Simulation summary

| formula | space group | functional | result | observed |
|---|---|---|---|---|
| CaIn2O2 | P2_1/c, monoclinic | r2SCAN | density 5.69 g cm⁻³; energy relative to competing phases 58 meV per atom; cohesive energy 4.37 eV per atom; total density of states (TDOS) at E_F 0.16 per eV per atom | - |
| MnFe3In3RhO12 | P6_3/mmc, hexagonal | r²SCAN+U | density 6.21 g cm⁻³; energy relative to competing phases 17 meV per atom | - |
| YMn2Cm2O4NBr2 | P-4m2, tetragonal | r2SCAN | density 7.28 g cm⁻³; cohesive energy 5.53 eV per atom | - |
| SrMoSiO6 | Pc, monoclinic | r2SCAN | density 4.03 g cm⁻³; energy relative to competing phases 130 meV per atom; cohesive energy 5.96 eV per atom | - |
| Ca2RhGeO6 | P21/c | r2SCAN | density 5.37 g cm⁻³; cohesive energy 5.21 eV per atom | - |
| TcFe2B | Cmcm, orthorhombic | r2SCAN | density 8.73 g cm⁻³; energy relative to competing phases 43 meV per atom; cohesive energy 5.63 eV per atom; total density of states (TDOS) at E_F 0.55 per eV per atom | - |
| CrPoAt | P2_1/m, monoclinic | r²SCAN+rVV10 | density 8.08 g cm⁻³; energy relative to competing phases -13 meV per atom | - |
| CaCuO2 | P4/mmm, tetragonal | r2SCAN | density 4.84 g cm⁻³; energy relative to competing phases 8 meV per atom; cohesive energy 4.92 eV per atom | - |
| CSb3 | P-3m1, trigonal | r²SCAN+rVV10 | density 5.90 g cm⁻³; energy relative to competing phases 26 meV per atom; cohesive energy 4.00 eV per atom; total density of states (TDOS) at E_F 0.08 per eV per atom | - |
| Co2Rh | P-3m1, trigonal | r²SCAN+rVV10 | density 10.22 g cm⁻³; energy relative to competing phases 68 meV per atom; cohesive energy 5.21 eV per atom; total density of states (TDOS) at E_F 1.09 per eV per atom | - |
| TiO2 | I-42d | r2SCAN | density 2.81 g cm⁻³; energy relative to competing phases 151 meV per atom; cohesive energy 6.63 eV per atom | TiO2 (phase not stated): density = 4.23 g/cm³ (fully dense), cohesive energy = 436 kcal/mol (298 K) |
| AgInS2 | P6_3mc, hexagonal | r2SCAN | density 5.49 g cm⁻³; energy relative to competing phases 30 meV per atom; cohesive energy 3.34 eV per atom | AgInS2 (chalcopyrite, I-42d): density = 5 g/cm³ (low-temperature form) |
| GeTaS4 | Amm2, orthorhombic | r²SCAN+rVV10 | density 4.79 g cm⁻³; energy relative to competing phases 33 meV per atom; cohesive energy 4.89 eV per atom; total density of states (TDOS) at E_F 0.14 per eV per atom | - |
| LuYCo2C2 | Pmmm, orthorhombic | r2SCAN | density 7.62 g cm⁻³; energy relative to competing phases 3 meV per atom; cohesive energy 5.90 eV per atom; total density of states (TDOS) at E_F 0.27 per eV per atom | - |
| ScGaO2 | P-1 | r2SCAN | density 4.42 g cm⁻³; energy relative to competing phases 154 meV per atom; cohesive energy 5.84 eV per atom; total density of states (TDOS) at E_F 0.07 per eV per atom | - |
| Na2CrTcO6 | P2_1/c, monoclinic | r²SCAN+U | density 4.61 g cm⁻³; energy relative to competing phases 109 meV per atom | - |